Calculated properties

crystal; space group; case; method; remark; substitution energy E_sub [eV]
ordered Cd0.5Zn0.5S; #25; As_S (next to 4 Cd), sublattice concentration 1/12; PET-OMat-S (machine-learned potential); -; 2.1
high-pressure clinoenstatite (MgSiO3); C2/c; Ga substituting for Mg (site 1 of 2), 1 in 12; LDA; doubtful: it includes the strain energy of another functional's geometry; 5.3
Mg2HfSnO6; #146; Lu_Hf, sublattice concentration 1/4; HSE06; doubtful: the cell isn't fully relaxed; 4.0
PbSe2; #140; Mn_Pb, sublattice concentration 1/8; HSE06; doubtful: it includes the strain energy of another functional's geometry; -0.2
In3P2Sb; #8; Pb_In (site 6 of 6), sublattice concentration 1/18; SevenNet-0 (machine-learned potential); -; 0.7
NiAs-type PtSn; #194; Na_Sn, sublattice concentration 1/16; PET-OMat-S (machine-learned potential); -; 0.8
SbAsTe3; #12; S_Sb, sublattice concentration 1/6; HSE06+D3(BJ); doubtful: it includes the strain energy of another functional's geometry; 1.5
Cs3CdBr5; #140; Al_Cd, sublattice concentration 1/4; HSE06; -; 1.2
TlSe-type InGaTe2; I4/mcm; Ta substituting for In, 1 in 8; vdW-DF2; doubtful: it includes the strain energy of another functional's geometry; 4.3
NiAl2O4; I41/amd; Rh substituting for Al, 1 in 8; r2SCAN; doubtful: the cells may be in different spin or electronic states, so their differences needn't come from the stated change; 3.8
Sr2AlNbO6; Fm-3m; Cr substituting for Nb, 1 in 4; PBEsol; -; 4.4
BaFe2Al9; #191; Mn_Fe, sublattice concentration 1/4; r2SCAN; -; 0.1
TaSn3SSe7; #156; Nb_Ta, sublattice concentration 1/4; HSE06+D3(BJ); -; -0.1
antiperovskite Co3SnC; -; B_C, sublattice concentration 1/7; SevenNet-0 (machine-learned potential); -; -0.9
HfFePd6; P63/mmc; Pt substituting for Pd (site 2 of 2), 1 in 24; PBEsol; -; -0.2
CoAuSn6; #148; Pd_Au, sublattice concentration 1/4; optB88-vdW; doubtful: it includes the strain energy of another functional's geometry; -0.2